Computed values

## Ti3MoC2Se2 (space group P3m1)
GGA-PBE results
shear modulus of elasticity: 90 GPa
Young's modulus: 227 GPa

## Sr3Co2IrO9 (space group P-3m1)
r2SCAN+U results
heat of formation: -2.0 eV atom⁻¹

## Co2IBr5 (space group Fdd2, orthorhombic)
G₀W₀@r2SCAN (with r2SCAN's spin-orbit coupling added) results
calculated direct QP gap (G₀W₀+SOC): 1.82 eV
calculated minimum direct gap minus fundamental gap from G0W0 with spin-orbit coupling: 0.11 eV

## Bi3Cr3O11 (space group Pn-3)
r2SCAN+U results
remark: the magnetic order is undecided
net magnetic moment μ: 0.3 μB/atom

## BaHgCdAs2 (space group I-4m2)
HSE06 hybrid DFT results
calculated electronic band gap: 0.0 eV

## Ag2ZnGeS4 (space group I-42m)
r2SCAN meta-GGA results
net magnetic moment μ: 0.0 μB/atom

## K2AgCoF6 (space group Fm-3m, cubic)
r2SCAN meta-GGA results
net magnetic moment μ: 0.0 μB/atom

## LiAlF4 (space group Cccm)
r2SCAN, harmonic results
softest optical mode frequency at the Γ point (r2SCAN, negative for an unstable mode): -40 cm^-1
largest vibrational wavenumber at the Brillouin-zone centre (r2SCAN, LO shift omitted): 692 cm^-1
r2SCAN frequency of the softest cell-doubling mode (imaginary shown as negative): -39 cm^-1
r2SCAN most negative phonon frequency (0 if no imaginary modes): -40 cm^-1
highest phonon frequency calculated with r2SCAN: 776 cm^-1